Simulation summary

transition-state theory on PBEsol with r2SCAN+rVV10's prefactor run on a single Cu adatom at an A step (with a square microfacet), with Ni in every second site of its edge, of Cu(111) (remark: the same calculation in r2SCAN+rVV10 missed its lab check on barriers; the added element's arrangement is assumed; the prefactor is assumed, and may be tenfold off) finished: kex,down per path (T = 25 °C) = 16000 s⁻¹, kex,down per path (T = 100 °C) = 690000 s⁻¹, kex,down per path (T = 250 °C) = 4.9e+07 s⁻¹, kex,down per path (T = 400 °C) = 5.2e+08 s⁻¹
transition-state theory on RPBE with PBEsol's prefactor run on isolated Ir adatom at an Mn-alloyed B-type step edge on Ir(111) (Mn in alternate edge sites) (remark: the same calculation in r2SCAN+rVV10 missed its lab check on barriers; the adatom is metastable, as it's lower once it enters or rearranges the surface; the added element's arrangement is assumed; the prefactor is assumed, and may be tenfold off) finished: kex,down per path (T = 25 °C) = 8e+07 s⁻¹, kex,down per path (T = 100 °C) = 6.4e+08 s⁻¹, kex,down per path (T = 250 °C) = 6.9e+09 s⁻¹, kex,down per path (T = 400 °C) = 2.6e+10 s⁻¹
transition-state theory on PBEsol run on one adsorbed Rh atom at an A-type step (square microfacet) of Rh(111) with an alternating Rh–Sn step edge (remark: the same calculation in r2SCAN+rVV10 missed its lab check on barriers; the added element's arrangement is assumed; the prefactor is assumed, and may be tenfold off; only a scale, as the barrier is under 3 kT) finished: kex,down per path (T = 400 °C) = 1e+11 s⁻¹